{"formula": "reaction Ir(EtCp)(cod)(g) + 15 NH3(g) → Ir(s) + 15 HCN(g) + 51/2 H2(g)", "case": "cod: 1,5-cyclooctadiene", "xc": "ωB97M-V with measured sublimation enthalpies", "remark": "this method missed its lab check", "reaction enthalpy at 298 K [eV]": 28.14}